Calculated properties

Calculations on polar orthorhombic (Pca21) Hf0.5Zr0.5O2 with Si on 3.12% of the cation sites (stress-free, one quasi-random Zr16Hf15SiO64 cell, uniform polarization reversal through the tetragonal structure) with r²SCAN+rVV10 (remark: not checked against measurements) yield a switching barrier of 28.4 meV per formula unit, an energy of the reversed state relative to the start, with the dopants left in place of 1.1 meV per formula unit and a spontaneous polarization (half the charge switched along c) of 50.1 μC/cm².
Calculations on B2H6 adsorbate on the (101) surface of α-cristobalite SiO2 bearing 2.4 Me3SiO– and 2.4 OH groups per nm² (coverage 0.61 per nm², intact) with rev-vdW-DF2//r²SCAN+rVV10 (remark: not checked against measurements; one of several forms of this termination) yield an adsorption energy (negative if bound) of -0.30 eV.
Calculations on an O atom (bonded to 1 In, 1 Ga and 1 Zn; 2.93 Å from the defect) at interstitial H (charge -1; as H on metal; nearest metals Zn at 1.6 Å, Zn at 1.7 Å, In at 2.7 Å, In at 3.4 Å and Ga at 3.6 Å) in In-Ga-Zn oxide (amorphous, 5:1:6 metal atomic ratio) with r2SCAN (remark: such values missed their lab check; a learned potential made the glass; usually not the lowest form at this charge; includes a lasting rearrangement of the glass) yield a quadrupole coupling C_Q of ¹⁷O of 4.40 MHz and a field-gradient asymmetry η of 0.40.
Calculations on the aqueous-phase conversion of [Ru(OH)(H2O)5]⁺ to [Ru(OH)2(H2O)4] with release of H⁺ with PBE0-D3(BJ)/SMD//B3LYP-D4 with no outer waters and a literature proton hydration energy (remark: the same calculation in ωB97M-V/SMD missed its lab check; the method's mean absolute error on like measurements is 4.1 log units) yield a pKa at 25 °C of 14.7.
With HSE06 on r²SCAN geometries, we obtain for an O atom (bonded to 1 In, 1 Ga and 2 Zn at 1.84 to 2.49 Å) in In-Ga-Zn oxide (amorphous, 4:2:3 metal atomic ratio) (defect-free, quenched sample 1) (remark: such values missed their lab check; a learned potential made the glass; the sign means little, as η is near 1) a quadrupole coupling C_Q of ¹⁷O of 2.90 MHz.
With r²SCAN+rVV10//rev-vdW-DF2, we obtain for iodine adatom layer on the Al3Sc(111) surface exposing both aluminum and scandium (1.16 nm² cell) (remark: not checked against measurements) a mean formation energy per adsorbate (0.9 per nm², against I2(g)) of -2.05 eV, a mean formation energy per adsorbate (1.7 per nm², against I2(g)) of -2.06 eV, a mean formation energy per adsorbate (2.6 per nm², against I2(g)) of -2.04 eV, a mean formation energy per adsorbate (3.4 per nm², against I2(g)) of -2.02 eV, a mean formation energy per adsorbate (4.3 per nm², against I2(g)) of -1.96 eV and a mean formation energy per adsorbate (5.2 per nm², against I2(g)) of -1.91 eV.
Calculations on In-site Si at the (111) ISF in InSb in F-43m (charge +1) with PBEsol on rescaled r²SCAN geometries (VASP) (remark: not checked against measurements; the reference site may not be converged; uncertain by about 0.005 eV from the potential step across the fault) yield a segregation energy (on the site nearest the fault plane, negative if bound, from the side of the polar fault on which the guest's energy is lower) of 0.005 eV and a segregation energy (on the lowest site near the fault, negative if bound, from the side of the polar fault on which the guest's energy is lower) of 0.000 eV.
Calculations on Fe dissolved in Mo in Im-3m with PBEsol on r²SCAN geometries (remark: the same calculation in r2SCAN missed its lab check on differences between solutes) yield an equilibrium activation energy of diffusion by vacancies, from its most stable site of 3.99 eV.
With ωB97X-D3(BJ), we obtain for the gas-phase reaction CH3CH2SH + Si(OCH3)(OSiH3)3 → CH3OH + Si(OSiH3)3(SCH2CH3) (second reactant: a molecular model of a methoxy group; surface modeled: silica) a reaction entropy at 298 K and 1 bar of -31.7 J/(mol K) and a zero-point contribution to the reaction enthalpy of 5.9 kJ/mol.
Calculations on the reaction O-H* + (O)2GaMe* → (O)3Ga* + CH4 (later ligand exchange; following O-H* + GaMe3 → O-GaMe2* + CH4 and then O-H* + O-GaMe2* → (O)2GaMe* + CH4; the grafted Ga is bonded to two O and two OH of the surface) on hydroxylated β-Ga2O3(010), with 5.8 terminal OH and 5.8 bridging OH per nm² (1.37 nm² cell) with r²SCAN+rVV10 (remark: this method missed its lab check on barriers) yield an activation barrier of 1.56 eV and a reverse barrier (from the adsorbed products) of 1.19 eV.
Calculations on self-trapped holes (a peroxide at charge +2) in amorphous Ga-Zn oxide (Ga:Zn = 5:1) (on atoms within a few Å of an O site at the top of the valence band, originally bonded to Ga at 1.83 Å, Ga at 1.84 Å, Zn at 2.01 Å) with r2SCAN (remark: a learned potential made the glass; not checked against measurements, and a related check on crystals missed; a single hole may be bound too weakly; one site in one model; a lower form of another sort isn't counted; the holes would rather be in the valence band) yield an effective correlation energy U of -0.62 eV.
With HSE06, we obtain for the vacancy–vacancy complex (V_Al–V_O) in rhombohedral perovskite AlLaO3 (in its lowest form at each charge) (remark: rough, as the host's stress is far from linear; the supercell may bias an open shell's anisotropy; it may have changed its form; not checked against measurements) a transition level above the valence band top at -2% biaxial strain in the (001) plane (-2/-3) of 4.759 eV.
With harmonic transition-state theory on rev-vdW-DF2, we obtain for CH3CH(CH2)NC(CH2)NC(CH3)CH3(a) → CH3CH(CH2)NC(CH2)N(a) + CH3CCH3(a), NiSi(111), Ni/Si termination (remark: this method missed its lab check on barriers) a log10 of the backward rate constant in s⁻¹ (300 °C, per site at unit coverages) of 3.7.
Calculations on the Ga–Fe complex (Ga_Si–Fe_i) in diamond cubic Si (charge 0, spin 3/2, about C3v symmetry, nucleus: Si with 4 Si at 2.35 to 2.39 Å and 1 Fe at 2.79 Å, 2.79 Å from the atom with the most spin, mean of 3 alike) with HSE06 (remark: the isotropic part lacks core polarization) yield an isotropic ²⁹Si hyperfine coupling a of -4.97 MHz and an axial ²⁹Si hyperfine coupling b (A∥ = a + 2b) of 0.81 MHz.
Calculations on an O atom (in MoO2; bonded to Mo, and to Ru of the surface) of the adsorbed product of the step MoO2Cl* → MoO2* + Cl* (earlier: MoO2Cl2 dissociates at its bond to Cl) on bare Ru(0001) (coverage 0.99 per nm²) with r²SCAN ΔSCF on r²SCAN+rVV10 geometries (remark: its lab check passed, but had no case like this; the product may have lower forms) yield a core-level O 1s binding energy (from the Fermi level, calibrated to one measured line) of 529.42 eV.
Calculations on a free-standing (101) film of 8 cation layers cut from tetragonal (P42/nmc) Hf0.5Zr0.5O2 (indexed on a 3.6 × 3.6 × 5.2 Å cell, Hf and Zr in alternate planes, with 4 × (O replaced by 2 F) on each face per 45 Å² cell) with r²SCAN+rVV10 (remark: not checked against measurements; the film left that phase as it relaxed, and what it became depends on the search) yield an excess energy per surface area (mean of both faces, relative to the crystal and free HF and H2O at 0 K) of -1.203 J/m², an energy relative to the bulk monoclinic (P21/c) phase and free HF and H2O at 0 K of -116.7 meV per cation, an energy change from the bare film (per O replaced by 2 F, taking up HF and giving off H2O, negative if favorable) of -1.908 eV and a magnitude of the difference between its faces' vacuum levels of 0.35 eV.
Calculations on the reaction Si-O + HF → Si-F + H-O of one molecule with one Si-O bond in OSG network (SiCOH) of composition Si22C22O33H66 with as many CH3 groups as silicon atoms (at one 1.63 Å bond picked as typical, with the attacked Si bonded to 3 O and 1 C, and the leaving O to 2 Si at an angle of 133° to the bond) with r²SCAN+rVV10 (remark: this method missed its lab check on reaction energies; the glass is a bond-switching model) yield a reaction energy (from the free gas and the empty glass, negative if favourable) of -0.40 eV.
Calculations on the gas-phase dissociation SnMe3Ph → SnMe2Ph + CH3 with r²SCAN-D4//ωB97X-D3(BJ) (remark: not checked against measurements) yield a bond dissociation energy at 0 K of 2.65 eV.
With r2SCAN, we obtain for a Zn atom (bonded to 4 O; 3.08 Å from the defect) at interstitial H (charge +1; as a hydroxyl; nearest metals Ga at 2.3 Å, In at 2.6 Å, Ga at 2.6 Å, Zn at 2.7 Å and Ga at 2.9 Å) in am-InGaZnO4 (remark: such values missed their lab check; a learned potential made the glass) a quadrupole coupling C_Q of ⁶⁷Zn of 20.1 MHz and a field-gradient asymmetry η of 0.36.
Calculations on the short-circuited Ru(0001)/Pca2_1-Hf0.5Zr0.5O2(111)/Ru(0001) heterostructure (6 cation planes thick, ordered alloy, hcp Ru strained to fit the film, abrupt single-domain model, polarization counted from cubic fluorite, with 1/2 O removed and 1/2 F added for each outermost cation at its top interface, polarized away from the top interface, planes counted from the interface that the polarization points away from) with r²SCAN+rVV10 (remark: not checked against measurements) yield a density of states at the Fermi level in cation plane 1 of 0.11 per eV per cation, a density of states at the Fermi level in cation plane 2 of 0.0055 per eV per cation, a density of states at the Fermi level in cation plane 3 of 0.00031 per eV per cation, a density of states at the Fermi level in cation plane 4 of 0.00038 per eV per cation, a density of states at the Fermi level in cation plane 5 of 0.0072 per eV per cation and a density of states at the Fermi level in cation plane 6 of 0.14 per eV per cation.
With r²SCAN+rVV10, we obtain for one HCl molecule in amorphous phosphosilicate with a 1:8 phosphorus-to-silicon atom ratio (represented by Si32P4O74) (at one cell's bottleneck, in a ring of 8 Si and 8 O atoms, centred 1.66 Å from the nearest atom of the undisturbed glass, closest contact H to O 1.91 Å, at the transition state) (remark: the glass is a bond-switching model; for the intact gas, which may also react with the glass) a harmonic wavenumber of the guest with the glass held still (highest mode) of 2580 cm-1, a harmonic wavenumber of the guest with the glass held still (2nd highest mode) of 620 cm-1, a harmonic wavenumber of the guest with the glass held still (3rd highest mode) of 570 cm-1, a harmonic wavenumber of the guest with the glass held still (4th highest mode) of 260 cm-1 and a harmonic wavenumber of the guest with the glass held still (5th highest mode) of 150 cm-1.
Calculations on the gas-phase dissociative electron attachment e⁻ + GeMe3(NSi2H6) → GeMe2(NSi2H6)⁻ + CH3 with PBE0-D3(BJ)//ωB97X-D3(BJ) (remark: not checked against measurements) yield a thermochemical threshold energy at 0 K of 1.51 eV.
Calculations on a Zn atom (bonded to 5 O at 1.94 to 2.21 Å) in In-Ga-Zn oxide (amorphous, 3:1:1 metal atomic ratio) (defect-free, quenched sample 2) with r²SCAN with semicore states (remark: such values missed their lab check; a learned potential made the glass) yield a quadrupole coupling C_Q of ⁶⁷Zn of -15.7 MHz.
Calculations on the gas-phase dissociation IrCl(CO)3 → IrCl(CO)2 + CO with CCSD(T)//ωB97X-D3(BJ) (remark: not checked against measurements) yield a bond dissociation energy at 0 K of 1.40 eV.